1. trigonal Mg3Si2O5(OH)4 [P31m]: r2SCAN+rVV10 conduction-band density-of-states effective mass 0.51 m0, 300 K effective density of conduction-band states NC 9.3e+18 per cm³, energy offset of the second conduction band from the first 2.82 eV, hole effective mass 4.2 m0, hole density-of-states effective mass 10 m0, effective valence band density of states (300 K) 8e+20 per cm³
2. orthorhombic RbMgCrF6 [Imma]: r2SCAN+U conduction-band density-of-states effective mass 4.2 m0, 300 K effective density of conduction-band states NC 2.2e+20 per cm³, energy offset of the next same-spin conduction band 0.83 eV, energy separation to the opposite-spin conduction band minimum 1.19 eV, hole effective mass 11 m0, hole density-of-states effective mass 8.7 m0
3. Cs2AgGdCl6 [Fm-3m]: r2SCAN+rVV10 conduction-band density-of-states effective mass 27 m0, 300 K effective density of conduction-band states NC 3.5e+21 per cm³, energy offset of the next same-spin conduction band 0.06 eV, energy separation to the opposite-spin conduction band minimum 1.05 eV, hole effective mass 1.1 m0, hole density-of-states effective mass 5.9 m0
4. monoclinic K2FeF5 [C2/m]: r2SCAN+U conduction-band density-of-states effective mass 29 m0, 300 K effective density of conduction-band states NC 3.9e+21 per cm³, energy offset of the next same-spin conduction band 0.03 eV, hole density-of-states effective mass 28 m0, effective valence band density of states (300 K) 3.7e+21 per cm³, separation of the two highest valence bands in the VBM spin channel 0.09 eV
5. monoclinic Rb2Er2TeS6 [C2/m]: r2SCAN+rVV10 conduction-band density-of-states effective mass 9.9 m0, 300 K effective density of conduction-band states NC 7.8e+20 per cm³, energy offset of the second conduction band from the first 0.00 eV, hole effective mass 1.5 m0, hole density-of-states effective mass 4.9 m0, effective valence band density of states (300 K) 2.7e+20 per cm³
6. triclinic AgTiMoO6 [P1]: r²SCAN conduction-band density-of-states effective mass 8.8 m0, 300 K effective density of conduction-band states NC 6.6e+20 per cm³, energy offset of the next same-spin conduction band 1.74 eV, hole effective mass 1.9 m0, hole density-of-states effective mass 2.5 m0, effective valence band density of states (300 K) 1e+20 per cm³
7. orthorhombic Na2CdTe2 [Ibam]: r2SCAN+rVV10 conduction-band density-of-states effective mass 0.20 m0, 300 K effective density of conduction-band states NC 2.3e+18 per cm³, energy offset of the second conduction band from the first 0.48 eV, hole effective mass 0.72 m0, hole density-of-states effective mass 1.1 m0, effective valence band density of states (300 K) 2.8e+19 per cm³
8. triclinic C11H10Cl2N2NiO [P-1]: r2SCAN+rVV10 conduction-band density-of-states effective mass 7.0 m0, 300 K effective density of conduction-band states NC 4.6e+20 per cm³, energy offset of the next same-spin conduction band 0.12 eV, energy separation to the opposite-spin conduction band minimum 0.53 eV, hole effective mass 3.7 m0, hole density-of-states effective mass 2.4 m0
9. triclinic Mn2SnV3(PO4)6 [P1]: r2SCAN+U conduction-band density-of-states effective mass 19 m0, 300 K effective density of conduction-band states NC 2.1e+21 per cm³, energy offset of the next same-spin conduction band 0.00 eV, hole density-of-states effective mass 15 m0, effective valence band density of states (300 K) 1.4e+21 per cm³, separation of the two highest valence bands in the VBM spin channel 0.03 eV
10. tetragonal Na5YW4O16 [I41/a]: r²SCAN conduction-band density-of-states effective mass 4.4 m0, 300 K effective density of conduction-band states NC 2.3e+20 per cm³, energy offset of the second conduction band from the first 0.01 eV, hole effective mass 13 m0, hole density-of-states effective mass 13 m0, effective valence band density of states (300 K) 1.2e+21 per cm³
11. Li3Ca2MoO6 [C2/m]: r2SCAN+U conduction-band density-of-states effective mass 13 m0, 300 K effective density of conduction-band states NC 1.1e+21 per cm³, energy offset of the next same-spin conduction band 0.03 eV, hole effective mass 40 m0, hole density-of-states effective mass 21 m0, effective valence band density of states (300 K) 2.5e+21 per cm³
12. cubic Zn8Se7S [F-43m]: r²SCAN conduction-band density-of-states effective mass 0.14 m0, 300 K effective density of conduction-band states NC 1.3e+18 per cm³, energy offset of the second conduction band from the first 1.05 eV, hole effective mass 0.67 m0, hole density-of-states effective mass 2.0 m0, effective valence band density of states (300 K) 7e+19 per cm³